Computed values

C16H10HgN4S4 [C2] by MACE-MPA-0+D3(BJ) (machine-learned potential) -> E_f 0.0 eV atom⁻¹
Co2SbPO6 [Cmcm] by PET-OMat-S (machine-learned potential) (remark: not the ground state) -> bulk modulus K 89 GPa
Fe4SnC2Se [P-6m2] by PBEsol+SOC -> N(E) within ~0.2 eV of EF 0.795 states/eV per atom, largest on-site spin moment 1.919 μB, magnitude of the largest atomic orbital magnetic moment 0.041 μB
MgZrO3 [P4mm] by MS2 (remark: doubtful) -> directionally averaged hole effective mass (harmonic mean) 1.610 m₀